Ni2Al2O5 [C2/m] | r2SCAN+U | formation energy: -2.4 eV per atom
LuCuO3 [Pnma] | r2SCAN+U | formation energy: -2.3 eV per atom
SrCuFeO3 [Cmce] | r2SCAN+U | V/N: 15 Å³ per atom
NaOsO3 [R-3] | DFT (r2SCAN) | V/N: 13 Å³ per atom
V2Ni [Cmmm] | DFT (r2SCAN) | V/N: 12 Å³ per atom
Fe2GeO5 [Pbam] | hybrid DFT (HSE06) | net spin moment: 0.0 μB per atom
TiRuO4 [Pmn2_1], transition: Néel | HSE06 fit to orders | Curie-Weiss temperature from HSE06 energy mapping: -799 K
ThMn12-type YFe12 | DFT (r2SCAN) | net spin moment: 2.4 μB per atom
fluorite CdF2 [Fm-3m] | AFQMC on cohesion (against r2SCAN) | AFQMC correction to E_coh: -0.01 eV per atom
Ru3B4 [Immm] | DFT (r2SCAN) | shear modulus G: 99 GPa | modulus of elasticity: 268 GPa
Pd8Si (411) [I4/mmm] | DFT (r2SCAN) | vacuum work function: 4.8 eV
CuAu2GeP2 [Cc] | r2SCAN+rVV10 | net spin moment: 0.0 μB per atom
HgNiSe2 [P2_1/c] | r2SCAN+rVV10 | V/N: 21 Å³ per atom
LiAgAl2Te4 [Pc] | r2SCAN+rVV10 | B0: 39 GPa
CuGaGeP3 [Pmna] | r2SCAN+rVV10 | formation energy: -0.2 eV per atom
MgPdV2O6 [C2/m] | r2SCAN+U | formation energy: -2.2 eV per atom